DFT results

Q: What does ωB97X-D3(BJ) give for gaseous iPr-fmd⁺ (singlet, rearranged, cation of: the neutral radical of the N,N'-diisopropylformamidinato ligand)?
A: The lowest Hirshfeld (stockholder) charge at any one nitrogen centre is -0.13 e and the Hirshfeld charge of the most positive nitrogen atom is 0.02 e.